First-principles data

With PBEsol, we obtain for Ga-doped anatase TiO2 with 1 Ga on the Ti sublattice and 1 Li at interstitial sites per 16 f.u. (most favorable arrangement found, no external stress) (remark: the same calculation in r2SCAN+rVV10 missed its lab check; the rutile cell can't hold a distortion that may lower it; these methods wrongly put other TiO2 phases below rutile) an energy relative to the rutile phase of -60.9 meV per formula unit.
With r²SCAN+rVV10, we obtain for an α-PbO2-type TiO2 supercell of 16 formula units with 1 Ti replaced by Ga and another 1 by Sb (most favorable arrangement found, no external stress) (remark: this method missed its lab check; these methods wrongly put other TiO2 phases below rutile; the α-PbO2-type cell's phonons weren't tested) an energy relative to the rutile phase of -13.5 meV per formula unit.
Calculations on (In, V) co-doped TiO2 in the α-PbO2 structure (1 In and 1 V on Ti sites per 16 f.u.) (most favorable arrangement found, no external stress) with r²SCAN+rVV10 (remark: this method missed its lab check; these methods wrongly put other TiO2 phases below rutile; the α-PbO2-type cell's phonons weren't tested) yield an energy relative to the rutile phase of -39.2 meV per formula unit.
Calculations on (In, Cl) co-doped anatase TiO2 (1 In_Ti + 1 Cl_O in 16 f.u.) (most favorable arrangement found, no external stress) with PBEsol (remark: the same calculation in r2SCAN+rVV10 missed its lab check; the rutile cell can't hold a distortion that may lower it; these methods wrongly put other TiO2 phases below rutile) yield an energy relative to the rutile phase of -14.2 meV per formula unit.
Calculations on anatase TiO2:S (1 S_O per 16 f.u.) (zero applied stress) with HSE06 on r²SCAN+rVV10 geometries (remark: the same calculation in r2SCAN+rVV10 missed its lab check; the rutile cell can't hold a distortion that may lower it; these methods wrongly put other TiO2 phases below rutile) yield an energy relative to the rutile phase of -78.9 meV per formula unit.
With PBEsol, we obtain for α-PbO2-type TiO2 co-doped with 2 Al on Ti sites and 2 Cl on O sites in 8 formula units (most favorable arrangement found, no external stress) (remark: the same calculation in r2SCAN+rVV10 missed its lab check; the α-PbO2-type cell is partly reconstructed; these methods wrongly put other TiO2 phases below rutile; the α-PbO2-type cell's phonons weren't tested) an energy relative to the rutile phase of -5.3 meV per formula unit.
Calculations on α-PbO2-type TiO2 co-doped with 1 Pb on Ti sites and 2 F on O sites in 16 formula units (most favorable arrangement found, no external stress) with PBEsol (remark: the same calculation in r2SCAN+rVV10 missed its lab check; the rutile cell can't hold a distortion that may lower it; the α-PbO2-type cell is partly reconstructed; these methods wrongly put other TiO2 phases below rutile; the α-PbO2-type cell's phonons weren't tested) yield an energy relative to the rutile phase of -25.7 meV per formula unit.